Calculated properties

Task: estimate the r2SCAN+rVV10 result for ZrCu₂Sb (#194).
Answer: density of states within about 0.2 eV of the Fermi level 0.537 states/eV per atom

Task: estimate the WC result for trigonal BaSi₂.
Answer: density of states within about 0.2 eV of the Fermi level 0.349 states/eV per atom and mean Fermi velocity 5.763 10⁵ m/s